Simulation summary

According to r2SCAN meta-GGA, O-vacancy defect near the interface of an amorphous Al2O3 film on amorphous InGaZn4O7 (0.4 angstroms inside the Al2O3 (amorphous) from interface 2) (remark: one site in one model; one charge is only metastable; the same calculation in HSE06 missed its lab check) has a (+1/0) charge transition level above the VBM of amorphous InGaZn4O7 of 1.38 eV.